r2SCAN predicts that BiY3O4Se2 in Amm2, No. 38 (+0.5% isotropic strain within the (010) plane) has a total energy per atom referenced to zero strain of 0.394 meV per atom and an average in-plane stress (σxx + σyy)/2 (tensile > 0) of 0.866 GPa.
PBEsol gives MgSnO3 in R32 (+2.4% uniaxial strain along [11-20]) a total energy per atom referenced to zero strain of 4.060 meV per atom and an axial stress under uniaxial loading (tensile positive) of 5.038 GPa.
PET-OMAD-S (machine-learned potential) predicts that Nb3Ta3As2P4 in Cm, No. 8 (-3% isotropic strain within the (001) plane) has a total energy per atom referenced to zero strain of 25.30 meV per atom and an average in-plane stress (σxx + σyy)/2 (tensile > 0) of -8.908 GPa.
SevenNet-l3i5 (machine-learned potential) gives a two-dimensional (2D) nanosheet of SnHfS2Se2 (biaxial strain ε∥ = -0.8%) a total energy per atom referenced to zero strain of 1.155 meV per atom and a mean in-plane stress (σxx + σyy)/2 (negative in compression) of -0.580 N/m.
PET-OMAD-S+D3(BJ) (machine-learned potential) gives ZnMgO2 in P4/mmm, No. 123 (-1.6% strain applied along the [110] axis) a total energy per atom referenced to zero strain of 1.812 meV per atom and an axial stress under uniaxial loading (tensile positive) of -3.945 GPa.
MACE-MPA-0 (machine-learned potential) gives FeMo3N4 in P2/m, No. 10 (-3% strain applied along the [010] axis) a total energy per atom referenced to zero strain of 13.45 meV per atom and an axial stress under uniaxial loading (tensile positive) of -15.64 GPa.
SevenNet-l3i5 (machine-learned potential) gives HfNbO4 in P-4m2 (-3.6% uniaxial strain along [110]) a total energy per atom referenced to zero strain of 13.47 meV per atom and an axial stress under uniaxial loading (tensile positive) of -10.27 GPa.
MACE-MPA-0 (machine-learned potential) predicts that Ga3O4 in Fd-3m (+1.6% uniaxial strain along [001]) has a total energy per atom referenced to zero strain of 0.911 meV per atom and an axial stress under uniaxial loading (tensile positive) of 1.603 GPa.
LDA gives a two-dimensional (2D) nanosheet of Pt3TeS2Se3 (biaxial strain ε∥ = -1%) a total energy per atom referenced to zero strain of 2.848 meV per atom and a mean in-plane stress (σxx + σyy)/2 (negative in compression) of -1.013 N/m.
MACE-MPA-0 (machine-learned potential) predicts that NbTa2N3 in Imm2, No. 44 ((001)-plane biaxial strain: +2.4%, cell clamped out of plane) has a total energy per atom referenced to zero strain of 25.67 meV per atom and an average in-plane stress (σxx + σyy)/2 (tensile > 0) of 13.73 GPa.
LDA predicts that In2SbAs in P-4m2, No. 115 (+3% isotropic strain within the (001) plane) (remark: doubtful) has a total energy per atom referenced to zero strain of 10.40 meV per atom.
PET-OMat-S (machine-learned potential) predicts that YDy in P-6m2, No. 187 (+2.4% strain applied along the [0001] axis) has a total energy per atom referenced to zero strain of 2.706 meV per atom and an axial stress under uniaxial loading (tensile positive) of 1.145 GPa.
MACE-MPA-0 (machine-learned potential) predicts that Mn2ZnSe4 in Fd-3m, No. 227 (-1.2% isotropic strain within the (001) plane) has a total energy per atom referenced to zero strain of 1.004 meV per atom and an average in-plane stress (σxx + σyy)/2 (tensile > 0) of -0.613 GPa.
PET-OMat-S (machine-learned potential) predicts that Cu3Au-type Au3Pd (+3% strain applied along the [001] axis) has a total energy per atom referenced to zero strain of 2.092 meV per atom and an axial stress under uniaxial loading (tensile positive) of 1.445 GPa.
PBE predicts that Ge3Si5 in P3m1, No. 156 (-3% isotropic strain within the (0001) plane) has a total energy per atom referenced to zero strain of 25.63 meV per atom and an average in-plane stress (σxx + σyy)/2 (tensile > 0) of -6.626 GPa.
vdW-DF-cx gives HfSeTe in P2/m, No. 10 (+2.4% strain applied along the [100] axis) a total energy per atom referenced to zero strain of 2.063 meV per atom and an axial stress under uniaxial loading (tensile positive) of 0.933 GPa.